First-principles data

With LDA, we obtain for monoclinic SrGe2I3Br3 in Cm (remark: doubtful: it includes the strain energy of another functional's geometry) a ΔH_mix relative to SrGe2Br6 (C2/m) and SrGe2I6 (C2/m) of 1.052 meV atom⁻¹.